First-principles data

r²SCAN run on Sn3Ge (space group P-4m2) finished: reflectance at 450 nm = 47 %, reflectance at 550 nm = 42 %, reflectance at 633 nm = 42 %, reflectance at 650 nm = 43 %